Computed values

compound & space group & system & functional & result & experimental value \\
\hline
SrCrF6 & Fm-3m & - & r2SCAN meta-GGA & unit cell dimension a 8.462 Å; mass per unit volume 2.780 g/cm³; mean nearest-neighbor separation 1.897 Å & - \\
N & C2/m & at 1 GPa & HSE06+BSE & binding energy E_bind of the lowest momentum-direct exciton 5.756 eV; lowest dipole-allowed exciton energy 7.562 eV; refractive index n at 589 nm with electron-hole interaction 1.451 & N2 (solid) at ambient pressure: refractive index 1.22 (at 488 nm, 60 K) \\
rhombohedral YNaK2Cl6 & R-3 & -3% biaxial strain parallel to (0001) & HSE06 hybrid DFT & strong-absorption onset (α = 10 μm⁻¹) 6.976 eV; 589 nm reflectivity 5.745 %; refractive index at 589 nm 1.631; extinction coefficient at 589 nm 0.000; refractive index at 193 nm 2.001; extinction coefficient at 193 nm 0.000 & - \\
γ-Li3PO4 & - & - & r2SCAN meta-GGA & E_form -2.6 eV per atom & Li3PO4 (phase not stated): formation enthalpy -2095.8 kJ/mol (298.15 K) \\
tetragonal Pd6AlTe & P4/mmm & - & HSE06 hybrid DFT & incompressibility 160 GPa & - \\
triclinic C18H14O2Se2 & P-1 & (001)-plane biaxial strain: +3%, cell clamped out of plane & r2SCAN+D4 & strain-induced change in total energy 1.669 meV per atom; average in-plane stress (σ_xx + σ_yy)/2 (tensile > 0) 0.710 GPa & - \\
rhombohedral In6IrO12 & R-3 & under uniaxial strain of +1% in the [0001] direction & N12 & average volume per atom 12 Å³ per atom & - \\
monoclinic BiS & C2/m & - & r2SCAN+D3(BJ) & N(E) within ~0.2 eV of E_F 0.140 states/eV per atom & - \\